DFT results

Compound, Space group, Theory, Remark, Result
Ba2Au15In2, R-3m, r²SCAN, -, "bare plasma frequency ωpl 3.98 eV; r.m.s. Fermi speed 5.71 ×10⁵ m/s; figure of merit ρ0λ 19.2 ×10⁻¹⁶ Ω m²; ωp,min 3.51 eV; maximum plasma frequency 4.78 eV; resistivity–mean free path product along the best axis 14.2 ×10⁻¹⁶ Ω m²"
Sr2RhSi, Amm2, r²SCAN, -, lightness (L*) 76; a* 2; b* -3; C* (CIELAB color) 3
BaMgBiSb, I4/mmm, r2SCAN+rVV10, "metallic, and in good metals electrons carry most of the heat", K/μ 1.36; longitudinal sound velocity 3.44 km s⁻¹; transverse speed of sound 2.10 km s⁻¹; mean acoustic wave velocity 2.32 km s⁻¹; TD 215 K; minimal lattice thermal conductivity (k_min) 0.41 W/m·K
FeCo6Al5, Cmmm, r²SCAN, -, bulk modulus B 180 GPa
Zr5VSb2, I4/mcm, r²SCAN, -, number of electrons in occupied 4d states per Zr atom 3.2; occupied Zr 4d band centre relative to EF -1.60 eV; number of electrons in occupied 3d states per V atom 3.8; occupied V 3d band centre relative to EF -1.28 eV; number of electrons in occupied 5s states per Sb atom 1.5; occupied Sb 5s band centre relative to EF -10.17 eV
CaGdPd4In2, P-6m2, r²SCAN, -, number of electrons in occupied 5s states per In atom 1.3; occupied In 5s band centre relative to EF -5.85 eV; number of electrons in occupied 5p states per In atom 2.1; occupied In 5p band centre relative to EF -2.75 eV
MgTiIr4Zn2, P4/mmm, r²SCAN, -, average QTAIM charge of Mg 1.62 e; average QTAIM charge of Ti 1.63 e; average QTAIM charge of Ir -1.08 e; average QTAIM charge of Zn 0.54 e
KEuI3, Cmcm, r2SCAN+rVV10, -, "m*h,a 22 m_0; hole mass parallel to the c-axis 26 m_0"
C7H6K3N3O4PbS3, P21/m, r2SCAN+rVV10, -, VB1–VB2 splitting 0.00 eV
CsTl2AtF2, P21/m, r2SCAN+rVV10, -, main component Vzz of the EFG tensor at F 3.48 ×10²¹ V/m²; quadrupole asymmetry parameter for fluorine 0.48
CoThF6, R-3, r2SCAN+U, -, magnetization 0.27 T
Fe5Al, Cmmm, r²SCAN, -, density ρ 7.05 g/cm3
CrZn7, Fm-3m, r²SCAN, -, main component Vzz of the EFG tensor at Cr -0.41 ×10²¹ V/m²; quadrupole asymmetry parameter for chromium 0.00; magnitude of e²qQ/h at the Cr site 1.48 MHz; highest NQR transition frequency for Cr 0.742 MHz
Sr4LaFe4CrO15, Cm, r2SCAN+U, -, hole effective mass along the b axis 2.0 m_0
AgRuCl6, R-3, r²SCAN, -, paramagnetic Curie temperature θp -96 K
Mg4CdTe5, P3m1, HSE06, -, calculated direct gap Eg^dir 2.49 eV; calculated electronic band gap Eg with SOC included 2.20 eV; calculated spin-orbit-corrected direct band-gap energy 2.20 eV
MgRhIr2B, P4/mmm, r²SCAN, -, free-carrier plasma energy without interband screening 4.66 eV; lowest of the three principal unscreened plasma energies 4.61 eV; energy of the lowest plasmon mode 16.16 eV; opaque-surface solar absorptance α_sol 45 %; T_vis of a 10 nm film 18 %; spectral width of the indefinite-permittivity range 0.00 eV
La2ScIr4Sb3, P-4m2, r²SCAN, -, calculated band gap 0.0 eV
TiCl3, C2/m, r2SCAN+U+rVV10, -, average electron effective mass 12.00 m_0
Sc2VNi9, P4/mmm, r²SCAN, -, average QTAIM charge of Sc 1.50 e; average QTAIM charge of V 1.15 e; average QTAIM charge of Ni -0.46 e
CsCrMoF6, C2/c, r2SCAN+U, -, "number of electrons in occupied 5p states per Cs atom 6.0; cesium 5p band centre (filled states only, valence band top at zero) -8.36 eV; number of electrons in occupied 3d states per Cr atom 4.3; chromium 3d band centre (filled states only, valence band top at zero) -1.63 eV; number of electrons in occupied 4d states per Mo atom 3.8; molybdenum 4d band centre (filled states only, valence band top at zero) -4.03 eV"
ZrTiRh4Zn2, P4/mmm, r²SCAN, -, "bare plasma frequency ωpl 2.66 eV; r.m.s. Fermi speed 5.08 ×10⁵ m/s; figure of merit ρ0λ 37.4 ×10⁻¹⁶ Ω m²; ωp,min 2.50 eV; maximum plasma frequency 2.94 eV; resistivity–mean free path product along the best axis 29.4 ×10⁻¹⁶ Ω m²"
RbK3H4, I4/mmm, r²SCAN, -, conduction-band effective mass parallel to the ab plane 0.55 m_0; electron effective mass along [001] 0.54 m_0
Sc3Zr3MnTe2, P-62m, r²SCAN, -, magnetic moment on the scandium atom 0.08 Bohr magnetons; magnetic moment on the zirconium atom -0.05 Bohr magnetons; magnetic moment on the manganese atom 2.89 Bohr magnetons